SnGeO3 (space group C2/c) was studied in DFT (PBEsol), where its calculated smallest direct gap equals 1.634 eV.

Ni$_{2}$SeS (space group #187) (+3.6% shear deformation between [1-100] and [0001]) was studied in PET-MAD-S 1.6 (machine-learned potential), where its strain-induced change in total energy equals 0.115 meV atom⁻¹ and its shear stress σ$_{s}$ equals 0.131 GPa.

A sheet of WTe2 (+3% biaxial strain in its plane) was studied in SCAN, where its CBM depth below vacuum equals 4.04 eV.

Within DFT (PBE), TiTaAl$_{2}$ (space group #156) (ε$_{biax}$ = +2.4% in the (0001) plane, all other strains zero) is found to have a strain-induced change in total energy of 16.09 meV atom⁻¹ and a half-trace of the in-plane stress tensor (compression negative) of 6.204 GPa.

shandite Ni$_{3}$Pb$_{2}$S$_{2}$ (+3% (0001) biaxial strain) was studied in SCAN, where its half-trace of the in-plane stress tensor (compression negative) equals 3.127 GPa.

Within DFT (PBEsol), InAl2P3 (space group P3m1) is found to have a B$_{0}$ of 79 GPa.

Within PBEsol+D3, InGaPAs (space group #6) (-3% (100) biaxial strain) is found to have a calculated smallest direct gap of 0.308 eV.

Within DFT (r2SCAN), Pb$_{2}$Si$_{3}$C$_{3}$Sn$_{2}$ (space group #156) (remark: doubtful: it includes the strain energy of another functional's geometry) is found to have a formation energy of 0.35 eV/atom.

Within PET-OMAD-S (machine-learned potential), B2 ZrRu (-1.2% (001) biaxial strain) (remark: without LO-TO splitting) is found to have an ω$_{max}$(Γ) of 188 cm⁻¹.

Mg$_{2}$CeLa (space group #225) (ε$_{biax}$ = +1% in the (001) plane, all other strains zero) was studied in PET-OMat-S (machine-learned potential), where its strain-induced change in total energy equals 1.056 meV atom⁻¹ and its half-trace of the in-plane stress tensor (compression negative) equals 0.552 GPa.

Within DFT (PBEsol), Mg$_{6}$SeTe$_{5}$ (space group #65) is found to have a calculated smallest direct gap of 0.591 eV.

Within RPBE, Ba$_{2}$ZrSnO$_{6}$ (space group #123) is found to have a formation energy of -2.67 eV/atom.

Within DFT (PBEsol), K$_{2}$TaSbO$_{6}$ (space group #123) (uniaxial [110] strain of +3%, laterally clamped) is found to have a strain-induced change in total energy of 10.98 meV atom⁻¹ and a uniaxial stress σ (positive in tension) of 9.399 GPa.

RuNbO$_{4}$ (space group #14) was studied in MACE-MPA-0 (machine-learned potential), where its B$_{0}$ equals 207 GPa.

Ga$_{2}$SbP$_{2}$As (space group #44) (constrained to the Ga$_{2}$AlP$_{2}$As lattice) was studied in PBEsol+D3(BJ), where its density of states within about 0.2 eV of the Fermi energy equals 0.404 states/eV per atom.

Within PET-MAD-S 1.6 (machine-learned potential), PdAuAl$_{4}$ (space group #166) (at 7.5 GPa) is found to have a volume per atom of 16.7 Å3/atom.